First-principles data

Br8 K1 Na1 Pu2 (P2/m)
functional: r²SCAN+U
modulus of the Pu atomic spin moment with SO coupling: 4.63 μ_B

Nb2 Pd8 Ti1 (C2/m)
functional: DFT (r2SCAN)
plasma energy: 2.73 eV
r.m.s. Fermi speed: 2.78 ×10⁵ m/s
bulk resistivity × electron mean free path: 20.7 ×10⁻¹⁶ Ω m²
lowest Drude plasma frequency: 2.31 eV
largest principal value of ωp: 3.04 eV
electrical resistivity times electron mean free path (ρ·λ) for transport along the best axis: 18.0 ×10⁻¹⁶ Ω m²

Ca(AsF6)F (P-1)
functional: DFT (r2SCAN)
nearest-neighbour As–F distance: 1.70 angstrom
nearest-neighbour Ca–F distance: 2.26 angstrom

AgCuHgSiS4 (I-4)
functional: DFT (r2SCAN)
elastic constant C16: -0.9 GPa

C32H22F2N6NiS4 (P-1)
functional: r²SCAN+rVV10
average volume per atom: 10.9 Å^3/atom

Ba10 Cl4 I1 N5 (R-3m)
functional: r²SCAN+rVV10
nearest-neighbour Ba–N distance: 2.78 angstrom
nearest-neighbour Ba–Cl distance: 3.31 angstrom
nearest-neighbour Ba–I distance: 3.61 angstrom

Ac1 Mg3 P3 (R-3)
functional: r²SCAN+rVV10
principal EFG component Vzz at the P site: 1.48 ×10²¹ V/m²
EFG asymmetry parameter η at the P site: 1

Ra1 S3 Sr2 (P-3m1)
functional: r²SCAN+rVV10
average volume per atom: 29.9 Å^3/atom